Simulation summary

gaseous ZnEt(OH2), name: aqua(ethyl)zinc / ωB97M-V//ωB97X-D3(BJ) (remark: not checked against measurements) / adiabatic electron affinity EA_ad (anion fragments into a weakly bound complex): 1.13 eV